Within OFR2, Ti3V2Os3 (#166) is found to have a computed band gap of 0.0 eV.
Within r²SCAN, CoPb (P-3) is found to have a computed band gap of 0.0 eV.
Be2(BO3)(NO3) (#5) was studied in r2SCAN+rVV10, where its computed band gap equals 3.5 eV.
Li5AsO (#12) was studied in HSE06, where its computed band gap equals 2.1 eV.
Within HSE06, ordered KCrTe1.75Se0.25 (#160) is found to have a computed band gap of 0.8 eV.
V2CoRuGeAs (P21/m) was studied in r²SCAN, where its computed band gap equals 0.0 eV.
LiScVO4 (#63) was studied in HSE06, where its computed band gap equals 2.6 eV.
Cd33Br64 (#148) was studied in HSE06, where its computed band gap equals 0.5 eV.
Ru2O5 (#15) was studied in r²SCAN, where its computed band gap equals 0.0 eV.
Within r²SCAN, Y2TaO5 (#12) is found to have a computed band gap of 1.2 eV.
sodium tetratungstate (Na2W4O13) (#2) was studied in G0W0 with spin-orbit coupling, where its computed band gap equals 4.3 eV. In experiments on it, the band gap is 3.1 eV.
Within HSE06+D3, HfWO5 (P-1) is found to have a computed band gap of 3.4 eV.
LaYHfSe5 (#14) was studied in r2SCAN+rVV10, where its computed band gap equals 1.0 eV.
GdBrCl (#160) was studied in r2SCAN+rVV10, where its computed band gap equals 0.6 eV.
Within HSE06, beta-sodium aluminate is found to have a computed band gap of 5.8 eV.
MgSc2O4 (#36) was studied in HSE06, where its computed band gap equals 4.6 eV.
Within PBEsol, Ti2Co3IrIn2 (#224) is found to have a computed band gap of 0.0 eV.
PtGaAlO5 (#2) was studied in r²SCAN, where its computed band gap equals 1.7 eV.
LiNO3 (P6322) was studied in HSE06, where its computed band gap equals 4.1 eV.
tetragonal silicon disulfide (#122) was studied in HSE06, where its computed band gap equals 4.2 eV.
Within HSE06, Pd4Zn3 (#148) is found to have a computed band gap of 0.0 eV.
Within r²SCAN, Ag6Sn (#143) (NM calculation) is found to have a computed band gap of 0.0 eV.
Within HSE06, B2SF4 (C2) is found to have a computed band gap of 6.6 eV.
ordered Zr1.5Ti0.5O3 (#146) was studied in HSE06, where its computed band gap equals 0.0 eV.
YSbO4 (P2/c) was studied in HSE06, where its computed band gap equals 4.4 eV.
BaIn2Te4 (Cccm) was studied in r2SCANh, where its computed band gap equals 1.8 eV.
Within r²SCAN, ordered In0.4Al0.6N (#4) is found to have a computed band gap of 2.3 eV.
Within r²SCAN, Ga2WN4 (#31) is found to have a computed band gap of 1.5 eV.
Within r2SCAN+rVV10, Cu3Pd(P2O7)2 (#2) is found to have a computed band gap of 0.9 eV.
Ni2InRuO6 (#146) was studied in r2SCAN+U, where its computed band gap equals 0.9 eV.
Within HSE06, K2HgSnTe4 (#121) is found to have a computed band gap of 1.1 eV.
Within r2SCAN+U, Au2ZrTiO5 (#8) is found to have a computed band gap of 1.4 eV.